According to r²SCAN, Li2In intermetallic (Cmcm) has a superconducting gap of 0.029 meV, a London penetration depth of 43 nm, a coherence length of 4700 nm, a Sommerfeld coefficient with phonon enhancement of 2.5 mJ/(K² mol of formula units), a states of both spins at Fermi level of 0.25 per eV per atom and a plasma energy of 5.4 eV.